When KGaTe2 in I-42d is calculated with hybrid DFT (HSE06), the computed band gap is 2.20 eV.
When triclinic ZnGe2(NH3)2(CH3)2SeS3 in P1 is calculated with hybrid DFT (HSE06), the computed band gap is 3.15 eV.
We ran r2SCAN+rVV10 on dwornikite (NiSO4·H2O) and found that its computed band gap is 3.03 eV.
We ran DFT (r2SCAN) on Ca2Ti5O12 in P-1 and found that its computed band gap is 2.83 eV.
When triclinic Cr2O3(PO4) in P1 is calculated with r2SCAN+U, the computed band gap is 1.26 eV.
When monoclinic Fe2PdS4 in C2/m is calculated with r2SCAN+rVV10, the computed band gap is 0.00 eV.
We ran DFT (r2SCAN) on triclinic CuHfVO5 in P-1 and found that its computed band gap is 0.22 eV.
When monoclinic Zr2Sb2O7 in C2/c is calculated with hybrid DFT (HSE06), the computed band gap is 2.88 eV.
We ran r2SCANh on trigonal Ge2ReO6 in P-31m and found that its computed band gap is 2.30 eV.
When hexagonal Sc4C2SBrCl in P6_3mc is calculated with DFT (r2SCAN), the computed band gap is 0.52 eV.
When AgTiNS in Pmmn is calculated with r2SCANh, the computed band gap is 1.19 eV.
We ran DFT (PBEsol) on cubic V3Co9Si4 in Pm-3m and found that its computed band gap is 0.00 eV.
We ran DFT (r2SCAN) on rhombohedral GdCo in R-3m and found that its computed band gap is 0.00 eV.
We ran r2SCAN+rVV10 on Ta2Ni7Se in P4/nmm and found that its computed band gap is 0.00 eV.
When orthorhombic Zr3O5Se in Pmmn is calculated with hybrid DFT (HSE06), the computed band gap is 2.56 eV.
We ran an optimally tuned hybrid with spin-orbit coupling on NaCaAs in F-43m and found that its computed band gap is 2.85 eV.
We ran DFT (r2SCAN) on tetragonal GeRu2O6 in P4_2/mnm and found that its computed band gap is 0.55 eV.
We ran hybrid DFT (HSE06) on chalcopyrite copper aluminium diselenide and found that its computed band gap is 2.28 eV. In the lab, CuAlSe2 (I-42d) shows a band gap of 2.6 eV.
We ran r2SCAN+rVV10 on orthorhombic Y2Se3 (yttrium sesquiselenide) in Immm (NSP calculation) and found that its computed band gap is 1.62 eV.
When orthorhombic MgV2O6 (magnesium metavanadate) in Cmce is calculated with hybrid DFT (HSE06), the computed band gap is 4.33 eV.
We ran HSEsol on orthorhombic LiInSnSe4 in I2_12_12_1 and found that its computed band gap is 1.92 eV.
We ran r2SCAN+rVV10 on orthorhombic P3N5 (phosphorus(V) nitride) in Cmc2_1 (NSP calculation) and found that its computed band gap is 2.49 eV. When P3N5 (amorphous) is measured, the optical gap is 5.1 eV (film, approximate value).
We ran DFT (r2SCAN) on tetragonal Ti3Mn4Al in P4/mmm and found that its computed band gap is 0.00 eV.
We ran r2SCAN+rVV10 on cubic Mg9N2Te6 in I-43m and found that its computed band gap is 0.86 eV.
When BeMn8SiB10O24Te2 in P-4 is calculated with r2SCAN+U, the computed band gap is 4.14 eV.
We ran r2SCAN+rVV10 on tetragonal LaGeO2(PO4) in P-42_1m and found that its computed band gap is 4.64 eV.
When InAlBi2 in P3 is calculated with r2SCAN+rVV10, the computed band gap is 0.00 eV.
We ran DFT (r2SCAN) on tetragonal W5Be4B4 in I4/mmm and found that its computed band gap is 0.00 eV.
When tetragonal Li6Mn2ON2S in P4bm is calculated with hybrid DFT (HSE06), the computed band gap is 2.12 eV.
When rhombohedral BeCN2 in R-3m is calculated with GW (G0W0@r2SCAN), the computed band gap is 6.14 eV.
We ran r2SCAN+U on copper(II) molybdate-III and found that its computed band gap is 1.94 eV.
We ran DFT (r2SCAN) on Fe5Be19Al5B in R3m and found that its computed band gap is 0.00 eV.